BEEF-vdW run on Pb2SnSiAs4 [I-4], on the lattice of Cd2SnSiAs4 finished: N(E) within ~0.2 eV of E_F = 0.295 states/eV per atom
DFT-PBEsol run on rhombohedral ordered Ga0.5Al0.5P [No. 160] (remark: without LO-TO splitting) finished: highest optical phonon frequency at Γ = 448 cm^-1
SevenNet-0 (machine-learned potential) run on hexagonal V4ZnInN2 [No. 187] finished: atomic volume = 12.5 Å3/atom
DFT-r2SCAN run on tetragonal Rb2KNbO4 [No. 121] finished: elastic constant C13 = 28.58 GPa, elastic constant C33 = 51.80 GPa, elastic constant C44 = 7.04 GPa, ν_H = 0.388, v_L (polycrystal) = 3.632 km s⁻¹, transverse elastic wave velocity in the polycrystal = 1.556 km s⁻¹